{"formula": "orthorhombic Mo3PbO8 (molybdenum lead oxide)", "sg": "Immm, #71", "xc": "SevenNet-l3i5 (machine-learned potential)", "remark": "doubtful: the cell and its end members may not have kept one structure", "excess enthalpy over a mechanical mixture of P42/mnm PbO2 and P42/mnm MoO2 [meV/atom]": 2.353}